[PBEsol] bare rhodium (111) substrate, band of the symmetric Rh-C stretch of C bonded to O and three Rh (mixed with the skeletal bend at Rh bonded to C and 9 Rh; motion of the slab's own bonds; one mode per cell) at the reacting site after the step CoCp(CO)2 → Co(C5H5)(CO)* + CO*, computational cell 1.0 nm² in area (remark: not checked against measurements; the product may have lower forms): IR band intensity per simulation cell (electric field along the surface normal) = 0.0 km/mol
[PBEsol] OH-terminated α-cristobalite SiO₂(101) with 4.9 single Si-OH groups per nm², band of the O-H stretch of weakly hydrogen-bonded OH bonded to Si (one mode per cell) at the reacting site before the step O-Hf(C5H5)(NMe2)(OH)* + H2O → O-Hf(C5H5)(OH)2* + HNMe2 (earlier: HfCp(NMe2)3 binds at O-H and loses NMe2 as HNMe2, then H2O replaces the grafted group's NMe2 with OH, releasing HNMe2), computational cell 1.6 nm² in area (remark: not checked against measurements; rough, from few k-points): IIR per cell (in-plane, x + y) = 420 km/mol
[rev-vdW-DF2] amorphous InGaZnO₄ with a surface OH density of 6.9 nm⁻², band of the bend of OH bonded to Al and Zn (mixed with the bend of OH bonded to two Zn; the higher in wavenumber of 2 such; one mode per cell) at the reacting site after the step O-AlCl2* + H2O → O-AlCl(OH)* + HCl (earlier: AlCl3 monomer binds at O-H and loses Cl as HCl), computational cell 1.2 nm² in area (remark: not checked against measurements; one small patch, and a learned potential made the glass; the product may have lower forms): IR band intensity per simulation cell (electric field along the surface normal) = 27 km/mol
[r2SCAN+rVV10] otherwise clean Si(001)-2×1, band of the antisymmetric Si-H stretch of SiH2 bonded to two Ge (one mode per cell) at the reacting site before the step SiH2* → SiH* + H* (bridging neighbouring atoms of two dimers in one row (Ge and Ge)), 2.4 nm² cell (remark: not checked against measurements): IR band intensity per simulation cell (electric field along the surface normal) = 28 km/mol
[r2SCAN+rVV10] bare ruthenium (0001) substrate, band of the rock of CH3 bonded to C (mixed with the twist of CH2 bonded to C and Zn; the highest in wavenumber of 4 such; one mode per cell) at the reacting site before the step ZnEt* → Zn* + Et* (earlier: ZnEt2 dissociates at its bond to Et), computational cell 1.0 nm² in area (remark: not checked against measurements): IR band intensity per simulation cell (electric field along the surface normal) = 0.0 km/mol
[PBEsol] β-Si₃N₄(0001) (NH₂: 6.0 nm⁻², NH: 6.0 nm⁻²), band of the Hf-N stretch of NH bonded to Hf and N (mixed with the rock of NH2 bonded to Hf and Si; one mode per cell) at the reacting site after the step N-HfCl3* + N2H4 → N-HfCl2(NHNH2)* + HCl (earlier: HfCl4 binds at N-H and loses Cl as HCl), computational cell 1.5 nm² in area (remark: not checked against measurements; the product may have lower forms; less sure, as it couples to atoms that were held; rough, from few k-points): IIR per cell (in-plane, x + y) = 130 km/mol
[PBEsol] hydroxylated α-Al2O3(0001), with 15.3 bridging OH per nm², band of the symmetric C-H stretch of CH3 bonded to Si (3 modes per cell) at the reacting site before the step O-SiMe3* + Al2Me6 → O-Al2Me5* + SiMe4 (earlier: SiMe3(NMe2) binds at O-H and loses NMe2 as HNMe2), 1.4 nm² cell (remark: not checked against measurements; rough, from few k-points): IIR per cell (in-plane, x + y) = 25 km/mol
[r2SCAN+rVV10] zinc-blende ZnS(110), with one H2S for each top Zn, a third of them split into SH and H, band of the antisymmetric C-H stretch of CH3 bonded to Si (6 modes per cell) at the reacting site after the step S-H* + SiMe3(NMe2) → S-SiMe3* + HNMe2, 1.2 nm² cell (remark: not checked against measurements; the product may have lower forms): IR band intensity per simulation cell (electric field along the surface normal) = 3.3 km/mol
[PBEsol] hydroxylated m-HfO₂(-111) surface (OH coverage: 2.3 nm⁻² terminal, 2.3 nm⁻² bridging), band of the C-H stretch of CH3 bonded to C (the higher in wavenumber of 2 such; one mode per cell) at the reacting site after the step O-H* + AlEt3 → O-AlEt2* + C2H6, computational cell 1.3 nm² in area (remark: not checked against measurements; the product may have lower forms): IR band intensity per simulation cell (electric field along the surface normal) = 19 km/mol
[r2SCAN+rVV10] bare Mo(110), band of the up-and-down vibration of H bonded to three Mo (mixed with the in-plane vibration of H bonded to three Mo; one mode per cell) at the reacting site before the step SiH3* → SiH2* + H* (earlier: SiH4 dissociates at its bond to H), 1.1 nm² cell (remark: not checked against measurements): IR band intensity per simulation cell (electric field along the surface normal) = 0.2 km/mol
[r2SCAN+rVV10] Ge(111), with one H on each top Ge atom, band of the Ge-H stretch of GeH bonded to three Ge (4 modes per cell) at the reacting site after the step Ge-H* + MoO2Cl2 → Ge-MoO2Cl* + HCl, 1.2 nm² cell (remark: not checked against measurements; the product may have lower forms): IR band intensity per simulation cell (electric field along the surface normal) = 41 km/mol
[PBEsol] (10-10) surface of GaN with one NH₂ group bonded to each outermost gallium and one hydrogen atom to each outermost nitrogen, band of the antisymmetric C-H stretch of CH3 bonded to Si (6 modes per cell) at the reacting site after the step N-H* + SiMe3(NMe2) → N-SiMe3* + HNMe2, computational cell 1.0 nm² in area (remark: not checked against measurements; another conformer than in r2SCAN+rVV10; the product may have lower forms): IR band intensity per simulation cell (electric field along the surface normal) = 15 km/mol